formula & system & method & remark & result \\
\hline
amorphous indium gallium zinc oxide with an atomic ratio of In:Ga:Zn = 1:3:2 & O atom (bonded to 3 Ga at 1.85 to 1.94 Å), melt-quench model no. 1, without defects & HSE06 on r2SCAN geometries & such values missed their lab check; a learned potential made the glass & quadrupole coupling C_Q of ¹⁷O 5.30 MHz \\
otherwise Cl-terminated Si(001)-(2×1) & reaction Cl* + H* → HCl(g) (recombinative desorption) at the two atoms of one dimer (Si-Cl and Si-H), surface cell area 2.36 nm² & r2SCAN+rVV10 & the saddle may be that of another motion & Cl-H distance at the transition state (a bond that the reaction forms) 1.29 Å; Si-H distance at the transition state (a bond that the reaction breaks) 3.32 Å; Si-Cl distance at the transition state (a bond that the reaction breaks) 2.58 Å; lower bound on the transition state's imaginary frequency 162 cm-1 \\
clean AlN(10-10) & band of the free N-H stretch of weakly hydrogen-bonded NH2 bonded to Al and N (one mode per cell) at the reacting site after the step N2H4(g) → N2H3* + H* (at two bonded surface atoms (bare Al and bare N)), 1.2 nm² cell & rev-vdW-DF2 & the product may have lower forms & harmonic wavenumber 3324 cm-1 \\
free pair of neutral aluminum and palladium atoms & for the lowest-energy unrestricted determinant found & scalar-relativistic r2SCAN & - & net number of unpaired spins (0.2 Å apart) 1; net number of unpaired spins (0.25 Å apart) 1; net number of unpaired spins (0.3 Å apart) 1; net number of unpaired spins (0.35 Å apart) 3; net number of unpaired spins (0.4 Å apart) 3; net number of unpaired spins (0.45 Å apart) 3 \\